Relaxed structures from a DFT study of Cd on In's site at the P core of the 90° Shockley partial in InP (F-43m)

They can include metastable forms and reference structures, such as a clean host or a free molecule. Learned potentials proposed many of the starting structures, and made any amorphous part.

The defect in the dipole's cell (CdIn287P288, net moment 1 μB), relaxed in r2SCAN:
576
Lattice="20.4103 -20.5032 0.021 22.9027 20.5032 -0.0398 0 0 16.707" pbc="T T T"
P 11.418 -10.666 0.017
P 21.136 -7.262 0.001
P 28.307 -7.262 0.003
In 8.951 -6.376 0.013
In 23.546 -6.398 0
In 30.708 -6.416 0.026
P 30.792 -3.861 0.02
P 37.689 -3.929 -0.001
P 8.853 -3.817 0.013
P 23.689 -3.838 -0.005
In 3.964 -2.983 0.002
In 18.927 -2.989 -0.003
In 26.098 -2.958 -0.007
P 19.351 -0.453 -0.007
In 8.181 0.42 0.04
P 36.88 2.941 -0.006
P 22.073 2.99 -0.01
In 17.378 3.903 -0.006
In 24.496 3.862 -0.01
P 17.44 6.445 0.005
P 24.602 6.418 -0.006
P 31.884 6.363 0.029
In 34.306 7.25 -0.01
In 19.834 7.284 -0.004
In 27.027 7.259 0
P 12.649 9.797 -0.011
P 19.842 9.833 0.004
P 27.055 9.824 -0.008
In 15.041 10.64 0.036
In 22.238 10.694 -0.01
In 29.474 10.679 0.005
P 29.44 13.245 -0.018
P 22.183 13.252 -0.016
In 17.388 14.03 -0.005
In 24.587 14.103 -0.024
In 19.632 17.496 -0.035
P 3.549 -0.441 0.054
In 31.896 3.777 0.135
P 15.001 13.185 0.096
In 14.551 0.603 0.187
In 33.192 -3.033 0.296
P 33.922 -0.587 0.918
In 12.033 0.605 1.483
P 36.014 -0.638 1.708
P 12.748 -3.724 1.932
In 12.67 -6.308 2.03
P 30.079 -0.528 2.015
In 25.388 0.441 1.994
In 40.846 0.446 2.036
P 11.425 3.048 2.015
In 6.754 3.901 2.031
In 9.065 7.291 2.03
In 23.223 17.511 2.045
P 22.85 20.059 2.04
P 17.626 -17.507 2.083
In 20.033 -16.649 2.09
P 19.913 -14.095 2.089
P 27.085 -14.058 2.068
In 15.035 -13.259 2.094
In 22.317 -13.24 2.089
P 15.041 -10.679 2.091
P 22.285 -10.685 2.086
P 29.45 -10.675 2.078
In 31.86 -9.887 2.09
In 10.214 -9.771 2.112
In 17.466 -9.822 2.093
In 24.683 -9.822 2.088
P 31.843 -7.355 2.097
P 17.518 -7.255 2.098
P 24.717 -7.27 2.086
P 10.23 -7.181 2.099
In 19.945 -6.405 2.092
In 27.117 -6.424 2.086
P 27.215 -3.874 2.076
P 5.222 -3.82 2.102
P 20.095 -3.844 2.097
In 36.499 -3.142 2.101
In 22.523 -2.968 2.081
In 29.604 -3.021 2.091
In 7.643 -2.926 2.137
In 15.272 -2.94 2.06
P 15.879 -0.444 2.119
P 22.938 -0.428 2.059
In 4.781 0.434 2.126
In 18.264 0.435 2.102
P 4.395 2.979 2.068
P 18.504 2.987 2.083
P 25.715 2.989 2.063
In 35.52 3.739 2.075
In 28.182 3.813 2.073
In 20.904 3.856 2.082
In 13.788 3.953 2.052
P 35.522 6.338 2.063
P 21.006 6.412 2.085
P 28.248 6.386 2.08
P 13.842 6.482 2.083
In 30.685 7.232 2.128
In 16.248 7.271 2.094
In 23.41 7.279 2.084
P 16.246 9.813 2.116
P 23.437 9.839 2.081
P 30.706 9.819 2.092
In 18.637 10.667 2.093
In 25.849 10.693 2.079
P 18.584 13.217 2.094
P 25.812 13.257 2.069
In 20.969 14.089 2.074
In 28.227 14.121 2.073
P 20.837 16.645 2.055
In 34.217 -6.509 2.228
P 33.072 2.886 2.228
P 7.241 -0.384 2.25
P 34.144 -3.978 2.428
Cd 32.365 0.435 2.713
P 12.318 -0.428 3.874
P 39.553 -0.433 4.05
In 28.849 0.405 4.013
In 37.049 0.422 3.956
In 11.632 -2.901 4.09
P 26.442 -0.441 4.133
In 1.137 0.434 4.148
P 14.925 2.982 4.123
P 36.846 2.972 4.135
P 7.884 3.107 4.142
In 39.279 3.833 4.123
In 10.27 3.955 4.115
P 10.258 6.49 4.121
P 24.438 16.648 4.138
In 19.631 17.533 4.128
P 21.23 -17.519 4.177
In 23.626 -16.656 4.179
P 16.277 -14.106 4.175
P 23.507 -14.104 4.177
In 18.695 -13.249 4.176
In 25.9 -13.246 4.172
P 11.421 -10.679 4.192
P 18.677 -10.688 4.176
P 25.854 -10.698 4.175
In 28.251 -9.866 4.171
In 13.833 -9.772 4.17
In 21.09 -9.832 4.176
P 21.138 -7.273 4.175
P 28.248 -7.33 4.177
P 13.86 -7.185 4.151
In 30.659 -6.577 4.191
In 16.311 -6.369 4.182
In 23.544 -6.403 4.172
In 9.028 -6.252 4.191
P 30.625 -4.063 4.167
P 37.7 -3.901 4.201
P 16.428 -3.803 4.19
P 23.682 -3.848 4.168
P 9.062 -3.641 4.194
In 3.938 -2.995 4.18
In 18.897 -2.969 4.178
In 26.089 -2.983 4.16
P 3.548 -0.449 4.172
P 19.345 -0.434 4.228
In 14.716 0.416 4.202
In 21.784 0.438 4.174
P 29.374 2.935 4.178
P 22.087 2.988 4.165
In 17.317 3.841 4.164
In 24.512 3.852 4.153
P 31.881 6.349 4.24
P 17.41 6.396 4.181
P 24.618 6.417 4.164
In 34.308 7.233 4.156
In 12.656 7.3 4.17
In 19.807 7.254 4.173
In 27.042 7.273 4.164
P 12.642 9.834 4.176
P 19.829 9.808 4.177
P 27.081 9.845 4.163
In 15.051 10.625 4.211
In 22.225 10.678 4.169
In 29.503 10.725 4.171
P 22.174 13.236 4.161
P 29.507 13.31 4.155
In 17.391 14.05 4.188
In 24.576 14.092 4.154
In 31.882 3.756 4.292
P 15.024 13.16 4.263
In 8.351 0.595 4.369
In 32.897 -3.08 4.514
P 32.214 -0.625 5.174
In 10.868 0.601 5.675
P 30.135 -0.642 5.972
P 36.11 -0.497 6.125
In 40.812 0.432 6.135
In 29.569 -3.13 6.247
In 25.356 0.457 6.244
P 11.432 3.049 6.179
In 20.895 3.842 6.249
In 28.146 3.841 6.233
In 13.824 3.873 6.222
P 13.836 6.423 6.241
P 35.556 6.398 6.247
In 9.067 7.286 6.223
In 23.408 7.266 6.25
In 25.847 10.678 6.25
P 25.803 13.241 6.24
In 20.97 14.097 6.245
In 28.217 14.099 6.237
P 20.832 16.655 6.22
In 23.219 17.522 6.223
P 22.851 20.073 6.188
P 17.601 -17.517 6.255
In 20.016 -16.662 6.262
P 19.903 -14.104 6.268
P 27.085 -14.063 6.273
In 22.309 -13.25 6.267
In 15.068 -13.229 6.263
P 15.052 -10.659 6.254
P 22.276 -10.693 6.267
P 29.451 -10.676 6.262
In 31.854 -9.869 6.29
In 10.216 -9.775 6.278
In 17.477 -9.818 6.262
In 24.675 -9.83 6.26
P 17.528 -7.256 6.256
P 24.703 -7.279 6.265
P 31.844 -7.334 6.301
P 10.23 -7.185 6.277
In 27.105 -6.451 6.266
In 19.952 -6.405 6.261
In 12.669 -6.31 6.263
P 27.176 -3.902 6.265
P 5.204 -3.847 6.259
P 20.101 -3.849 6.256
P 12.738 -3.721 6.269
In 22.527 -2.977 6.258
In 36.496 -3.042 6.27
In 7.617 -2.94 6.261
In 15.245 -2.922 6.301
P 7.02 -0.441 6.313
P 22.94 -0.438 6.262
In 4.639 0.435 6.286
In 18.121 0.436 6.306
P 4.387 2.987 6.252
P 18.484 2.979 6.255
P 25.695 3.001 6.253
In 35.634 3.832 6.268
In 6.757 3.894 6.258
P 21.001 6.402 6.258
P 28.236 6.407 6.261
In 16.233 7.255 6.27
In 30.667 7.26 6.299
P 16.241 9.801 6.297
P 23.435 9.827 6.254
P 30.7 9.837 6.268
In 18.635 10.652 6.265
P 18.592 13.202 6.265
In 34.237 -6.524 6.369
P 15.653 -0.381 6.417
P 33.221 2.932 6.423
P 34.185 -3.988 6.484
In 33.815 0.441 6.832
P 10.572 -0.446 8.05
In 29.125 0.421 8.191
In 37.354 0.401 8.154
In 25.895 -13.199 8.347
In 13.84 -9.808 8.35
In 28.278 -9.813 8.348
P 13.892 -7.234 8.327
In 16.333 -6.402 8.35
P 37.689 -3.927 8.347
P 16.479 -3.845 8.347
In 26.098 -2.959 8.347
In 11.273 -2.923 8.262
P 19.351 -0.453 8.347
P 39.747 -0.453 8.272
P 26.628 -0.432 8.267
In 1.115 0.429 8.344
In 21.762 0.442 8.332
P 36.879 2.934 8.34
P 7.934 2.988 8.324
P 22.073 2.989 8.343
P 29.391 2.967 8.312
P 14.992 3.112 8.337
In 39.289 3.849 8.319
In 10.291 3.907 8.28
In 17.378 3.903 8.347
In 24.496 3.862 8.338
P 10.256 6.448 8.303
P 24.601 6.419 8.346
In 34.306 7.241 8.34
In 12.657 7.259 8.329
In 19.834 7.283 8.348
In 27.025 7.259 8.35
P 12.649 9.796 8.341
P 27.054 9.823 8.345
In 22.238 10.694 8.342
P 29.44 13.245 8.336
P 22.183 13.252 8.335
In 17.39 14.031 8.348
In 24.587 14.103 8.329
P 24.456 16.661 8.31
In 19.634 17.494 8.317
P 21.223 -17.521 8.351
In 23.616 -16.655 8.358
P 16.279 -14.093 8.357
P 23.513 -14.097 8.355
In 18.697 -13.24 8.358
P 11.416 -10.674 8.372
P 18.674 -10.678 8.356
P 25.875 -10.652 8.35
In 21.088 -9.823 8.355
P 21.135 -7.263 8.356
P 28.304 -7.262 8.356
In 8.951 -6.377 8.367
In 23.546 -6.398 8.354
In 30.706 -6.426 8.379
P 30.783 -3.864 8.367
P 8.853 -3.817 8.367
P 23.689 -3.838 8.352
In 3.964 -2.983 8.354
In 18.927 -2.99 8.352
P 3.55 -0.441 8.406
In 8.181 0.421 8.395
P 17.439 6.445 8.358
P 31.882 6.355 8.388
P 19.841 9.833 8.356
In 15.044 10.633 8.387
In 29.473 10.679 8.358
P 15.005 13.177 8.444
In 14.551 0.603 8.539
In 31.871 3.771 8.453
In 33.189 -3.084 8.64
P 33.942 -0.616 9.27
In 12.031 0.605 9.839
P 36.019 -0.631 10.095
P 12.747 -3.726 10.286
In 25.384 0.445 10.348
P 17.628 -17.507 10.436
In 20.036 -16.648 10.442
P 19.914 -14.094 10.442
P 27.085 -14.058 10.421
In 15.027 -13.273 10.448
In 22.318 -13.238 10.442
P 15.035 -10.691 10.444
P 22.287 -10.682 10.44
P 29.45 -10.675 10.432
In 31.861 -9.892 10.444
In 17.461 -9.828 10.447
In 24.686 -9.818 10.441
P 24.722 -7.264 10.44
In 19.943 -6.407 10.446
In 27.123 -6.417 10.44
In 12.669 -6.31 10.383
P 27.228 -3.861 10.432
In 22.522 -2.969 10.437
In 15.271 -2.942 10.413
P 30.048 -0.497 10.367
P 22.937 -0.428 10.414
In 40.854 0.448 10.382
P 4.395 2.979 10.422
P 11.425 3.048 10.37
P 18.503 2.988 10.436
P 25.709 2.992 10.417
In 35.541 3.711 10.429
In 28.171 3.817 10.426
In 6.754 3.902 10.385
In 20.903 3.856 10.435
In 13.788 3.953 10.406
P 35.507 6.313 10.418
P 21.005 6.412 10.438
P 28.243 6.387 10.434
P 13.842 6.482 10.437
In 9.065 7.29 10.384
In 16.249 7.269 10.448
In 23.408 7.279 10.436
P 23.436 9.839 10.434
P 30.704 9.816 10.446
In 18.637 10.666 10.446
In 25.848 10.693 10.432
P 18.586 13.217 10.446
P 25.811 13.257 10.422
In 20.971 14.088 10.427
In 28.226 14.122 10.426
P 20.839 16.643 10.406
In 23.225 17.51 10.397
P 22.855 20.058 10.39
In 10.214 -9.774 10.466
P 31.846 -7.358 10.45
P 17.516 -7.26 10.452
P 10.229 -7.184 10.453
P 5.221 -3.819 10.455
P 20.095 -3.845 10.451
In 36.514 -3.145 10.457
In 29.628 -3.037 10.453
In 7.643 -2.926 10.491
P 15.877 -0.445 10.471
In 4.781 0.435 10.479
In 18.262 0.436 10.454
In 30.679 7.23 10.481
P 16.247 9.811 10.471
In 34.226 -6.532 10.579
P 7.24 -0.383 10.604
P 33.031 2.881 10.6
P 34.164 -3.998 10.768
In 32.356 0.409 11.017
P 12.32 -0.429 12.228
In 37.092 0.425 12.337
In 11.631 -2.902 12.443
P 39.578 -0.436 12.402
In 28.835 0.422 12.406
P 21.232 -17.518 12.53
In 23.627 -16.655 12.532
P 16.277 -14.105 12.53
P 23.508 -14.103 12.53
In 18.696 -13.248 12.529
In 25.901 -13.245 12.526
P 11.42 -10.685 12.545
P 18.678 -10.687 12.529
P 25.856 -10.695 12.528
In 28.252 -9.865 12.524
In 13.832 -9.776 12.524
In 21.091 -9.831 12.529
P 21.141 -7.272 12.528
P 28.25 -7.326 12.53
P 13.859 -7.188 12.504
In 30.663 -6.585 12.545
In 16.309 -6.371 12.535
In 23.547 -6.401 12.527
In 9.027 -6.251 12.544
P 30.641 -4.066 12.528
P 16.426 -3.804 12.543
P 23.687 -3.846 12.522
P 9.061 -3.641 12.548
In 3.938 -2.995 12.534
In 18.895 -2.969 12.531
In 26.096 -2.984 12.52
P 3.55 -0.449 12.525
P 26.442 -0.438 12.487
In 1.14 0.435 12.499
In 21.779 0.439 12.527
P 29.36 2.945 12.539
P 14.925 2.982 12.476
P 22.085 2.989 12.519
P 36.853 2.969 12.497
P 7.883 3.107 12.495
In 17.317 3.841 12.518
In 39.288 3.836 12.478
In 24.509 3.856 12.51
In 10.269 3.955 12.469
P 17.409 6.396 12.536
P 24.616 6.419 12.518
P 10.259 6.49 12.475
In 34.309 7.227 12.515
In 12.656 7.299 12.524
In 19.807 7.254 12.526
In 27.039 7.273 12.52
P 12.643 9.833 12.53
P 19.829 9.808 12.53
P 27.079 9.845 12.516
In 22.225 10.678 12.523
In 29.501 10.726 12.524
P 22.175 13.235 12.515
P 29.506 13.311 12.508
In 17.395 14.047 12.542
In 24.576 14.091 12.508
P 24.439 16.648 12.491
In 19.638 17.527 12.484
P 37.706 -3.904 12.559
P 19.341 -0.434 12.58
In 14.717 0.416 12.556
P 31.879 6.347 12.593
In 15.053 10.621 12.567
P 15.027 13.157 12.621
In 8.351 0.594 12.724
In 31.859 3.763 12.693
In 32.928 -3.119 12.852
P 32.256 -0.631 13.493
In 10.866 0.6 14.025
P 30.177 -0.627 14.32
P 36.13 -0.5 14.474
In 40.827 0.435 14.493
P 11.433 3.048 14.533
P 22.86 20.072 14.541
P 17.605 -17.516 14.61
In 20.019 -16.66 14.616
P 19.905 -14.102 14.62
P 27.085 -14.063 14.626
In 15.069 -13.228 14.62
In 22.311 -13.248 14.62
P 15.053 -10.658 14.608
P 22.279 -10.69 14.62
P 29.451 -10.675 14.615
In 31.855 -9.869 14.644
In 10.216 -9.774 14.631
In 17.478 -9.817 14.616
In 24.678 -9.826 14.614
P 17.528 -7.256 14.609
P 24.709 -7.274 14.618
P 10.23 -7.184 14.629
In 19.953 -6.405 14.614
In 27.112 -6.443 14.623
In 12.669 -6.31 14.615
P 27.194 -3.892 14.62
P 5.203 -3.847 14.612
P 20.1 -3.848 14.608
P 12.738 -3.721 14.622
In 29.592 -3.121 14.608
In 22.526 -2.976 14.611
In 36.5 -3.044 14.629
In 7.616 -2.938 14.615
P 22.936 -0.437 14.612
In 4.637 0.434 14.641
In 25.35 0.459 14.602
P 4.386 2.987 14.606
P 18.483 2.979 14.609
P 25.692 3.003 14.608
In 20.894 3.843 14.604
In 28.142 3.842 14.611
In 35.634 3.833 14.631
In 6.757 3.895 14.611
In 13.824 3.873 14.576
P 13.836 6.423 14.595
P 21.001 6.403 14.612
P 28.235 6.408 14.616
P 35.557 6.399 14.605
In 9.067 7.286 14.576
In 16.233 7.256 14.626
In 23.408 7.266 14.606
P 23.434 9.827 14.608
P 30.699 9.839 14.619
In 18.636 10.651 14.62
In 25.847 10.679 14.604
P 18.593 13.2 14.62
P 25.803 13.241 14.594
In 20.971 14.095 14.601
In 28.217 14.1 14.591
P 20.834 16.654 14.577
In 23.221 17.521 14.577
P 31.846 -7.334 14.657
In 34.237 -6.519 14.725
In 15.244 -2.921 14.654
P 7.017 -0.44 14.667
In 18.12 0.436 14.66
In 30.666 7.263 14.658
P 16.241 9.802 14.655
P 15.653 -0.381 14.771
P 33.22 2.93 14.784
P 34.186 -3.983 14.85
In 33.849 0.446 15.211
P 10.572 -0.445 16.402
In 37.367 0.407 16.507
In 11.273 -2.922 16.616
P 39.757 -0.451 16.624
P 26.627 -0.432 16.612
In 29.134 0.415 16.598
In 10.291 3.907 16.632
P 21.222 -17.52 16.706
In 23.616 -16.654 16.712
P 16.283 -14.09 16.711
P 23.513 -14.097 16.709
In 18.7 -13.238 16.711
In 25.895 -13.199 16.7
P 18.676 -10.676 16.709
P 25.876 -10.652 16.704
In 13.842 -9.803 16.703
In 21.09 -9.822 16.708
In 28.279 -9.812 16.701
P 13.893 -7.23 16.68
In 16.334 -6.399 16.703
P 16.48 -3.843 16.7
In 1.115 0.429 16.702
In 21.761 0.442 16.685
P 7.934 2.988 16.677
P 29.408 2.966 16.669
P 14.993 3.112 16.691
In 39.287 3.852 16.673
P 10.256 6.448 16.657
In 12.658 7.26 16.683
P 24.456 16.661 16.665
